{"formula": "MgOs2O6", "sg": "P42/mnm", "xc": "r2SCAN shifted to the HSE06 gap", "computed E_onset − E_g [eV]": 0.10, "lowest photon energy with direct absorption coefficient α_dir ≥ 10 μm⁻¹ [eV]": 1.83, "direct absorption coefficient at 589 nm [per μm]": 26, "theoretical maximum power conversion efficiency of a 0.5 μm thick solar cell from direct absorption [%]": 27.6}
{"formula": "Nb6SnBi", "sg": "Pm-3", "xc": "r2SCAN meta-GGA", "imaginary part of the dielectric constant due to interband transitions at 3 eV": 22, "imaginary part of the dielectric constant due to interband transitions at 5 eV": 9.0}
{"formula": "ZnLi₄SeO₆", "sg": "C2", "xc": "r2SCAN meta-GGA", "formation energy from the elements [eV per atom]": -1.69}
{"formula": "MgSn₂ intermetallic", "sg": "I4₁/amd", "xc": "r2SCAN meta-GGA", "nearest-neighbour bond length d(Mg–Sn) [Å]": 3.13}